First-principles data

Compound & Symmetry & System & Functional & Cell volume per atom [Å^3/atom] \\
\hline
HgZnSe2 & P3m1 & -2.4% uniaxial strain along [1-100] & PW91 & 27.2 \\